First-principles data

* monoclinic CuHgAlTe$_3$ in Cm: MACE-MPA-0 (machine-learned potential) (remark: without LO-TO splitting) top zone-centre optical mode 291 1/cm
* Mn2Ni4SiGe in P4/mmm: SevenNet-0 (machine-learned potential) stiffness matrix element C44 51.04 GPa, Voigt-Reuss-Hill Poisson ratio ν$_{VRH}$ 0.386, longitudinal wave velocity of the polycrystalline aggregate 4.939 km s⁻¹, isotropic aggregate V$_S$ 2.127 km s⁻¹, Debye temperature from elastic wave velocities 315.2 K